low-density amorphous InGaZnO₄ (5.24 g/cm³), O atom (of a hydroxyl; neighbours Ga at 1.86 Å (which has 4 O), Ga at 1.93 Å (4 O); H at 0.997 Å; 1.0 Å from the defect) at interstitial H (charge +1; as a hydroxyl; nearest metals Ga at 2.4 Å, Ga at 2.5 Å, Zn at 2.9 Å, Zn at 3.1 Å and Ga at 3.2 Å) / LAK ΔSCF on r2SCAN geometries (remark: a learned potential made the glass; without the cell's charged background, about 0.2 eV higher per unit of positive charge) / ΔBE(O 1s) relative to the O mean in the defect-free film: 2.03 eV